Calculated properties

With r2SCAN+rVV10, we obtain for CaAg2Ge2 (calcium silver germanide) (Fmmm) an electronic density of states near the Fermi level (within about 0.4 eV) of 0.293 states/eV per atom.
Calculations on K2AuCuSe2 (C2/m) with r2SCAN+D4 yield an average ε_∞ of 4.778 and a mean long-wavelength refractive index of 2.186.
Calculations on the Rh-In-Sn compound Rh2InSn (P4/mmm) with r²SCAN yield an average volume per atom of 16.7 A^3/atom.
Calculations on Al2TeSSe (Cc) with SevenNet-l3i5 (machine-learned potential) yield an average volume per atom of 29.5 A^3/atom.